formula & symmetry & theory & result \\
\hline
trigonal Ca$_2$ZrN$_2$ & P$\bar{3}$m1 & r2SCAN with the coupling to phonons & Sommerfeld coefficient γ (r2SCAN, SOC-corrected where applicable) 5.07 mJ/(mol K²) \\
CsCl-type MgRh & Pm$\bar{3}$m & r2SCAN with the coupling to phonons & Sommerfeld coefficient γ (r2SCAN, SOC-corrected where applicable) 2.50 mJ/(mol K²) \\
La2ZnO2 & I4/mmm & r2SCAN with the coupling to phonons & Sommerfeld coefficient γ (r2SCAN, SOC-corrected where applicable) 9.76 mJ/(mol K²) \\
orthorhombic Hf$_2$ZnN & Cmcm & Eliashberg theory (on r2SCAN's linear response, with PBEsol's spin-orbit correction) & Sommerfeld coefficient γ (r2SCAN, SOC-corrected where applicable) 6.42 mJ/(mol K²); T$_c$ (anisotropic Eliashberg, r2SCAN, any SOC correction included) 2.9 K; electron-phonon coupling strength 0.61; r2SCAN superconducting transition temperature from isotropic Eliashberg theory including any spin-orbit correction 2.4 K; relative spread of the superconducting gap over the Fermi surface (r2SCAN, with any SOC correction) 65 %; defect-free London length λ$_L$ calculated with r2SCAN, including the spin-orbit correction if any 74 nm \\